Simulation summary

GGA-PBE gives a Ge_In center (site 1 of 2) in In₃GaAl₂Sb₆ (P-4m2, tetragonal) (1/6 substitution) (remark: doubtful) a substitution energy of 0.77 eV.
revPBE+D3 predicts that Bi substituting for Sn in SnGe2O6 (C2/c) (1 in 4) (remark: doubtful: it includes the strain energy of another functional's geometry) has a substitution energy of 2.05 eV.
GGA-PBE gives a Mo_Fe center in ferrite (iron) (1/32 substitution) (remark: doubtful) a substitution energy of 0.01 eV.
r²SCAN+D3(BJ) gives a Bi_Mo center in 2H-molybdenum diselenide (1/8 substitution) a substitution energy of 5.39 eV.
PET-MAD-S 1.6 (machine-learned potential) gives a P_C center in Hf₃CN₂ (P-3m1, trigonal) (1/4 substitution) a substitution energy of 1.59 eV.
MACE-MPA-0 (machine-learned potential) predicts that a Sb_Sn center (next to 4 Sn) in Sn₅Ge₃Si₂ (Cm, monoclinic) (1/15 substitution) has a substitution energy of 0.04 eV.
PET-OMat-S (machine-learned potential) gives a Mo_Hf center in C15 HfZn₂ (1/8 substitution) a substitution energy of 0.57 eV.
GGA-PBEsol predicts that Mg substituting for Cu in Cu2O (Pn-3m) (1 in 16) has a substitution energy of -1.54 eV.
SevenNet-0 (machine-learned potential) gives Mo substituting for Ti in TiNbCN (R3m) (1 in 7) a substitution energy of 2.56 eV.
MACE-MPA-0 (machine-learned potential) gives a Ge_P center in Al₂NP (R-3m, rhombohedral) (1/7 substitution) a substitution energy of 0.87 eV.
GGA-PBE predicts that a Sb_Sn center in half-Heusler hafnium nickel tin (1/8 substitution) has a substitution energy of -0.04 eV.
SevenNet-l3i5 (machine-learned potential) gives a S_N center in magnesium germanium nitride (R-3m, rhombohedral) (1/14 substitution) a substitution energy of 1.49 eV.